Calculated properties

formula	system	method	remark	change from the bulk in the spacing between cation layers 1 and 2 (counted from the face with the higher vacuum level) [%]	change from the bulk in the spacing between cation layers 2 and 3 (counted from the face with the higher vacuum level) [%]	change from the bulk in the spacing between cation layers 3 and 4 (counted from the face with the higher vacuum level) [%]	change from the bulk in the spacing between cation layers 4 and 5 (counted from the face with the higher vacuum level) [%]	change from the bulk in the spacing between cation layers 5 and 6 (counted from the face with the higher vacuum level) [%]	change from the bulk in the spacing between cation layers 6 and 7 (counted from the face with the higher vacuum level) [%]
substrate-free Hf0.5Zr0.5O2 film 8 cation layers thick, cut parallel to the (100) plane of the tetragonal P42/nmc crystal	Miller indices referred to a 3.6 × 3.6 × 5.2 Å cell, alternating Hf and Zr planes, 1×2 supercell, clean surfaces	r²SCAN+rVV10	this method missed its lab check; it may have no barrier to the lower form; only metastable	-17.6	11.8	-6.3	7.8	-9.2	19.0